We ran r²SCAN on monoclinic Pt7Pd5 (C2/m, No. 12) and found that its V/N is 15 A^3/atom. We ran r2SCAN+rVV10 on rhombohedral Mg2SeBr2 (R-3m, No. 166) and found that its V/N is 24 A^3/atom.